## clean MgO(100) surface, surface Mg atom (bonded to H and 5 O; 0.1 Å above the adsorbate-free surface's top heavy atom; one of 3 alike) beside reacted trisilylamine (rearranged), adsorbed at an areal density of 0.71/nm²
HSE06 ΔSCF on r2SCAN+rVV10 geometries results
remark: its lab check passed, but had no case like this; other products may be lower
core-level Mg 2p3/2 binding-energy shift (relative to the substrate's own line): 0.45 eV